DFT results

a-As–Te–S (8 at.% As, 60 at.% Te and 32 at.% S) by r2SCAN+rVV10 (remark: a learned potential made the glass) → material density 4.79 g/cm³